First-principles data

[HISS] tetragonal NaAgAl₂S₄ in No. 82, +1% biaxial strain in the (001) plane: volume = 21.9 Å³ per atom